Calculated properties

Ta8Co2AlGa [P422], -1% biaxial strain in the (001) plane
functional: PET-OMat-S (machine-learned potential)
energy relative to the unstrained cell: 3.456 meV/atom
mean in-plane stress, positive in tension: -3.463 GPa

antifluorite Mg2Ge, +2% biaxial strain in the (111) plane, other dimensions held
functional: DFT-PBEsol
energy relative to the unstrained cell: 6.688 meV/atom
mean in-plane stress, positive in tension: 2.455 GPa

LaCoGe [P4/nmm], -2.25% biaxial strain in the (001) plane
functional: SevenNet-l3i5 (machine-learned potential)
energy relative to the unstrained cell: 6.232 meV/atom
mean in-plane stress, positive in tension: -2.101 GPa

orthorhombic AgCNS, +1% biaxial strain in the (001) plane
functional: PET-OMat-S (machine-learned potential)
energy relative to the unstrained cell: 0.268 meV/atom
mean in-plane stress, positive in tension: 0.202 GPa

ZrCo6Si6 [P6/mmm], +1.12% shear strain between [1-100] and [0001]
functional: MACE-MPA-0 (machine-learned potential)
energy relative to the unstrained cell: 0.426 meV/atom
shear stress: 1.015 GPa

BeCu2GeS4 [I-4], -1.5% biaxial strain in the (001) plane, other dimensions held
functional: PET-OMat-S+D3(BJ) (machine-learned potential)
energy relative to the unstrained cell: 4.957 meV/atom
mean in-plane stress, positive in tension: -3.262 GPa

karrooite (MgTi2O5) [Cmcm], +3.6% shear strain between [010] and [100]
functional: SevenNet-0 (machine-learned potential)
energy relative to the unstrained cell: 2.290 meV/atom
shear stress: 1.744 GPa

IrAsTe [Pca21], -1.5% uniaxial strain along [010]
functional: PET-MAD-S 1.6 (machine-learned potential)
energy relative to the unstrained cell: 3.210 meV/atom
uniaxial stress, positive in tension: -3.497 GPa